DFT results

TaNbRh₆ in P4/mmm
functional: MACE-MPA-0 (machine-learned potential)
volume: 14.9 A^3/atom

Mg₂ScTiRh₂Pt₂ in P4̄2m
functional: DFT (PBEsol)
remark: doubtful: the cell and its end members may not have kept one structure
alloy formation enthalpy from the P4̄2m parent compounds MgScRhPt and MgTiRhPt: 11.91 meV per atom

AuCu in Pm3̄m
functional: DFT-LDA
average DOS within approximately ±0.2 eV of the Fermi level: 0.304 states/eV per atom
mean Fermi velocity ⟨vF⟩: 10.80 10⁵ m/s

K₂HfH₆ in P6̄2m
functional: evGW@r2SCAN
calculated Eg: 6.85 eV

Cr₃MnGa₂ in P4mm, substitutional Ge impurity at the Ga site (Ge_Ga) (next to 6 Cr, 4 Ga and 4 Mn), 1 out of 8
functional: hybrid DFT (HSE06)
average DOS within approximately ±0.4 eV of the Fermi level: 0.483 states/eV per atom

β-TaNO, substitutional Re impurity at the Ta site (Re_Ta), 1 out of 8
functional: DFT (r2SCAN)
a-axis lattice constant: 4.988 Å
unit-cell parameter b: 5.027 Å
c lattice constant: 5.185 Å
mean dopant-site bond length (CN = 7): 2.076 Å
lattice volume change on a per-atom basis: -0.473 %

Zr₃C in R3̄m, (112̄0) face, 6.5 Å thick
functional: DFT (r2SCAN)
average DOS within approximately ±0.2 eV of the Fermi level: 1.075 states/eV per atom

MgCd₂S₂Te in P3m1, (112̄0) face, 10.6 Å thick
functional: DFT-LDA
remark: doubtful: it includes the strain energy of another functional's geometry
γ_surf: 0.40 J m-2